Simulation summary

According to HSE12, orthorhombic ScUS3 (space group Cmcm, No. 63) has a largest spin moment on one atom of 2.381 μB.
According to DD-r2SCANH, the neutral V_{Ba} defect (next to 2 Se and 4 Te) in orthorhombic Ba4SeTe3 (space group Cmmm, No. 65) (32-atom cell) has a largest spin moment on one atom of 0.581 μB.
According to r²SCAN, MoSn2O6 (space group P42/mnm) has a largest spin moment on one atom of 1.260 μB.
According to N12, hexagonal SnCuGd3S7 (space group P63, No. 173) has a largest spin moment on one atom of 6.688 μB.